First-principles data

Q: What does DFT-r2SCAN give for Sr₂YTaO₆ in Fm3̄m, #225?
A: The highest zero-field quadrupole resonance frequency of the O nuclei is 0.374 MHz.

Task: estimate the r²SCAN+rVV10 result for Fr₂NaYbI₆ in Fm3̄m, #225.
Answer: highest zero-field quadrupole resonance frequency of the I nuclei 72.7 MHz

Task: estimate the r²SCAN+rVV10 result for Cs₂YGaI₆ in Fm3̄m, #225.
Answer: highest zero-field quadrupole resonance frequency of the I nuclei 94.8 MHz

Q: What does DFT-r2SCAN give for Zr2Pd2Cu2InGa in P-4m2?
A: The highest zero-field quadrupole resonance frequency of the Ga nuclei is 0.877 MHz.

Q: What does DFT-r2SCAN give for Ra2LaIrO6 in Fm-3m?
A: The highest zero-field quadrupole resonance frequency of the O nuclei is 1.16 MHz.

Task: estimate the r²SCAN+U result for CaCu₃Cr₂Sb₂O₁₂ in Pn3̄, #201.
Answer: highest zero-field quadrupole resonance frequency of the Sb nuclei 6.19 MHz, Vzz(O) -8.43 ×10²¹ V/m², O quadrupolar asymmetry parameter ηQ 0.89, absolute value of the nuclear quadrupole coupling constant of oxygen 5.22 MHz and highest zero-field quadrupole resonance frequency of the O nuclei 1.41 MHz

Task: estimate the r²SCAN+rVV10 result for RbNa₃Ca₄Cl₁₂ in Im3̄, #204.
Answer: highest zero-field quadrupole resonance frequency of the Cl nuclei 3.03 MHz

Task: estimate the DFT-r2SCAN result for Ba₂InIrO₆ in Fm3̄m, #225.
Answer: highest zero-field quadrupole resonance frequency of the O nuclei 2.08 MHz

Q: What does r²SCAN+rVV10 give for Rb₂TlRhBr₆ in Fm3̄m, #225?
A: The highest zero-field quadrupole resonance frequency of the Br nuclei is 149 MHz.

Task: estimate the r²SCAN+rVV10 result for Cs2AgGdCl6 in Fm-3m.
Answer: highest zero-field quadrupole resonance frequency of the Cl nuclei 5.08 MHz

Q: What does r²SCAN+rVV10 give for Cs2CdZnCl6 in Fm-3m?
A: The highest zero-field quadrupole resonance frequency of the Cl nuclei is 13.6 MHz.

Task: estimate the DFT-r2SCAN result for Y12MgNi6 in Im-3.
Answer: highest zero-field quadrupole resonance frequency of the Ni nuclei 12.3 MHz

Q: What does r²SCAN+U+rVV10 give for NaCaVCl6 in P-31c?
A: The highest zero-field quadrupole resonance frequency of the Cl nuclei is 9.19 MHz.

Q: What does r²SCAN+rVV10 give for Fr₂KSbBr₆ in Fm3̄m, #225?
A: The highest zero-field quadrupole resonance frequency of the Br nuclei is 79.5 MHz.

Q: What does r²SCAN+U give for cubic double perovskite Sr₂CrReO₆?
A: The highest zero-field quadrupole resonance frequency of the O nuclei is 1.06 MHz.

Q: What does DFT-r2SCAN give for quadruple perovskite SrCu₃Ru₄O₁₂?
A: The highest zero-field quadrupole resonance frequency of the O nuclei is 1.65 MHz.

Q: What does r²SCAN+rVV10 give for Fr₂TmAgCl₆ in Fm3̄m, #225?
A: The highest zero-field quadrupole resonance frequency of the Cl nuclei is 6.11 MHz.

Task: estimate the r²SCAN+rVV10 result for Cs₂CdSnCl₆ in Fm3̄m, #225.
Answer: highest zero-field quadrupole resonance frequency of the Cl nuclei 10.6 MHz

Q: What does r²SCAN+rVV10 give for LiTl₂ScCl₆ in Fm3̄m, #225?
A: The highest zero-field quadrupole resonance frequency of the Cl nuclei is 4.54 MHz.

Task: estimate the r²SCAN+rVV10 result for Li₂SnBr₆ in R3̄, #148.
Answer: highest zero-field quadrupole resonance frequency of the Br nuclei 130 MHz

Task: estimate the r²SCAN+U result for K₂NpHfO₆ in Fm3̄m, #225.
Answer: highest zero-field quadrupole resonance frequency of the O nuclei 0.572 MHz

Task: estimate the r²SCAN+rVV10 result for Fr₂TlCuBr₆ in Fm3̄m, #225.
Answer: highest zero-field quadrupole resonance frequency of the Br nuclei 141 MHz

Q: What does DFT-r2SCAN give for NaBa₂AmO₆ in Fm3̄m, #225?
A: The highest zero-field quadrupole resonance frequency of the O nuclei is 0.935 MHz.

Task: estimate the r²SCAN+rVV10 result for Rb₂LiDyBr₆ in Fm3̄m, #225.
Answer: highest zero-field quadrupole resonance frequency of the Br nuclei 32.0 MHz

Q: What does DFT-r2SCAN give for Ba₂MgPoO₆ in Fm3̄m, #225?
A: The highest zero-field quadrupole resonance frequency of the O nuclei is 2.20 MHz.

Q: What does r²SCAN+rVV10 give for Fr₂LiYI₆ in Fm3̄m, #225?
A: The highest zero-field quadrupole resonance frequency of the I nuclei is 84.6 MHz.

Task: estimate the r²SCAN+rVV10 result for Rb₂NaCmBr₆ in Fm3̄m, #225.
Answer: highest zero-field quadrupole resonance frequency of the Br nuclei 21.3 MHz

Q: What does r²SCAN+rVV10 give for K₂LiLuCl₆ in Fm3̄m, #225?
A: The highest zero-field quadrupole resonance frequency of the Cl nuclei is 3.92 MHz.

Q: What does r²SCAN+rVV10 give for Cs₂NaPCl₆ in Fm3̄m, #225?
A: The highest zero-field quadrupole resonance frequency of the Cl nuclei is 15.0 MHz.

Task: estimate the DFT-r2SCAN result for Ra₂CaReO₆ in Fm3̄m, #225.
Answer: highest zero-field quadrupole resonance frequency of the O nuclei 0.340 MHz

Task: estimate the r²SCAN+U result for SrLa₃Mn₄O₁₂ in Im3̄m, #229.
Answer: highest zero-field quadrupole resonance frequency of the O nuclei 1.30 MHz

Q: What does DFT-r2SCAN give for K₂CaPuO₆ in Fm3̄m, #225?
A: The highest zero-field quadrupole resonance frequency of the O nuclei is 0.926 MHz.